First-principles data

Q: What does MACE-MPA-0 (machine-learned potential) give for an O(N) center (site 1 of 6) in Al4GaInN6 in Cm, monoclinic (1 in 24)?
A: The substitutional energy is -2.35 eV.